Crystal; Space group; Functional; Remark; Result; experiment
monoclinic Y7MnSc4N12; Cm; r²SCANh; -; ΔHf -1.84 eV per atom; -
defect chalcopyrite HgGa2S4; -; r²SCAN+rVV10; -; "density ρ 4.97 g/cm³; E_hull (compound itself excluded from the hull) -26 meV per atom; energy of cohesion 3.41 eV per atom"; density 5 g/cm³ (defect chalcopyrite)
TlCuZn6Be6S14; R3; r²SCANh; -; net spin moment 0.00 μB/atom; -
monoclinic Y4N2Te3; P2_1/c; DFT (r2SCAN); -; volume 26.2 A^3/atom; -
Zn2Ge2As3P; C2; DFT (r2SCAN); -; compression modulus 73 GPa; -
hexagonal Na2Li2Mg2Sn6B9N9Se16; P-6m2; r²SCAN+rVV10; -; "shear modulus G 28 GPa; modulus of elasticity in tension 72 GPa"; -
tetragonal Ni5AlGe; P4/mmm; DFT (r2SCAN); the magnetic order is undecided; "max. atomic moment 0.22 μB; μ_0M_s 0.00 T; absolute spin polarisation at the Fermi level 0.00 %; E(lowest non-FM order) − E(FM) -1 meV per magnetic atom"; -
cubic SrPd3O4; Pm-3n; DFT (r2SCAN); -; compression modulus 174 GPa; -
CrB-type YSi; -; DFT (r2SCAN); -; "density ρ 4.47 g/cm³; E_hull (compound itself excluded from the hull) -77 meV per atom; energy of cohesion 5.29 eV per atom; D(EF) 0.48 per eV per atom"; density 4.53 g/cm³ (X-ray)
Cs2Hg3C22; P2/m; DFT (r2SCAN); -; "density ρ 4.91 g/cm³; E_hull (compound itself excluded from the hull) 26 meV per atom; energy of cohesion 6.35 eV per atom; D(EF) 0.19 per eV per atom"; -
monoclinic Nb5V7O30; Pm; DFT (r2SCAN); -; high-frequency dielectric constant ε∞ (r2SCAN) 5.20; -
LiAs3O8; P21/c; hybrid DFT (HSE06); -; "calculated min. direct gap 3.11 eV; calculated SOC-corrected band gap 3.11 eV"; -